SO₃ (sulphur trioxide) (P2₁/c), vanadium-on-S substitution, sublattice concentration 1/8; GW (G0W0 from r²SCAN) (remark: doubtful); calculated widest gap in the density of states around E_F: 3.312 eV
BeAg2SiS4 (I-4), Ge substituting for Si, 1 in 5; r2SCAN meta-GGA; energy of substitution: 1.04 eV
Cu₃Al₂Mo (C2); HSE06 hybrid DFT; mean atomic volume: 13.6 Å3/atom
GaInAs₂(100) surface (P4̄m2), 10.4 Å thick film; HISS; ionisation energy: 5.44 eV
AlGaAsSb (R3m); r²SCAN+SOC; calculated HOMO-LUMO gap: 0.000 eV
Sn₂NiPd₉ (P4/mmm); r2SCAN meta-GGA (remark: not the ground state; doubtful); elastic constant C33: 211.2 GPa; elastic constant C44: 75.78 GPa; Voigt-Reuss-Hill Poisson ratio ν_VRH: 0.376
GaZnSr (P6₃/mmc); DFT (PBEsol) (remark: doubtful: it relaxed to a cell whose proportions differ from the given one's by over 8%); formation energy from the elements: -0.35 eV atom⁻¹
Rh₂Ba₈AsP (P1̄); PET-OMat-S (machine-learned potential); formation energy from the elements: -0.49 eV atom⁻¹
AlGa₂B₂P₅ (Cm); DFT (PBEsol); mean atomic volume: 16.3 Å3/atom
CuY₂S₂Te₂O₁₄ (P1̄); HSE06 hybrid DFT; maximum local spin moment: 0.749 μ_B
AlCuSeTe(010) surface (Cc), 16.3 Å thick film; BLYP; ionisation energy: 4.84 eV
Y4SiPSe2 (P2/m); HSE06 hybrid DFT; mean atomic volume: 23.9 Å3/atom
GaBPSb (P3m1), Si_P defect, sublattice concentration 1/9; r2SCAN meta-GGA (remark: doubtful); energy of substitution: 1.26 eV
GeSi₅N₈ (I4̄), V_N⁰ defect (next to 3 Si), 28-atom supercell; HSE06 hybrid DFT; mean outward relaxation of the nearest neighbours around the defect: -0.042 Å; largest displacement magnitude among host-lattice atoms: 0.169 Å
Al₄GaP₂Sb₃(010) surface (Cm), 4.2 Å thick film; r2SCAN meta-GGA; γ_surf: 0.56 J m-2
Al₂Cu₂S₃Te (C2); r2SCAN meta-GGA; electron effective mass: 0.27 m₀